Pb2ZrTiO6 (space group R3m), Gd substituting for Zr (GdZr) by HSE06 hybrid DFT (remark: this charge state isn't settled) -> distance from the Gd atom to its nearest neighbour, O (charge +3) 2.20 Å, displacement of the Gd atom from the lattice site (charge +3) 0.16 Å, distance from the Gd atom to its nearest neighbour, O (charge -1) 2.15 Å, displacement of the Gd atom from the lattice site (charge -1) 0.18 Å
rhombohedral YOF, Gd substituting for Y (GdY) by r2SCAN meta-GGA (remark: this charge state isn't settled) -> distance from the Gd atom to its nearest neighbour, O (charge +2) 2.21 Å, displacement of the Gd atom from the lattice site (charge +2) 0.08 Å